crystal & system & functional & remark & result \\
\hline
saddle point for C migration into the Ta(110) surface & 1.6 C atoms per nm², between the lowest-energy site up to 2.15 Å below the surface and the lowest-energy site 2.15–4.3 Å below it & rev-vdW-DF2 & - & frozen-host vibration frequency of the carbon atom for the softer of its two modes transverse to the path 650 cm-1; C vibrational frequency (higher of two transverse modes, frozen lattice) 676 cm-1 \\
one additional C atom incorporated in an amorphous W2N matrix & in one cell, at the most stable site, with nearby atoms W 2.04, W 2.10, W 2.21, W 2.30, W 2.30, W 2.37 Å away & r2SCAN & a learned potential made the glass & carbon vibrational wavenumber in the fixed host (lowest of three modes) 402 cm-1; C local vibrational mode (LVM) frequency (middle of three, fixed host) 511 cm-1; frequency of the highest of three localized C vibrations with the host held fixed 719 cm-1 \\